At the BLYP level, an isolated sheet of Sn$_{2}$ZrHfN$_{4}$Cl$_{4}$ shows a mixing enthalpy ΔH$_{mix}$ with respect to ZrSnN$_{2}$Cl$_{2}$ and HfSnN$_{2}$Cl$_{2}$ in the same 2D structure of 0.252 meV/atom.